Simulation summary

At the LAK ΔSCF on r2SCAN geometries level, a Zn atom (with a share of the trapped electrons; neighbours O at 1.91, 2.00 and 2.36 Å; nearest metal Zn at 2.50 Å; 1.67 Å from the defect) at an O vacancy holding one H (charge -1; as H on metal; the missing O was bonded to 1 In, 1 Ga and 2 Zn; nearest metals Zn at 1.7 Å, Zn at 1.8 Å, Ga at 1.8 Å, In at 2.6 Å and Zn at 3.3 Å) in a-InGaZnO₄ model prepared by cooling at 270 K/ps (remark: not checked against measurements; a learned potential made the glass; it may ionize in a larger cell; metals trap two of the electrons, and in HSE06 such forms are almost never as stable as charge +1; without the cell's charged background, about 0.2 eV higher per unit of positive charge) shows a ΔE_B(Zn 2p) with respect to the pristine-film Zn average of -0.34 eV.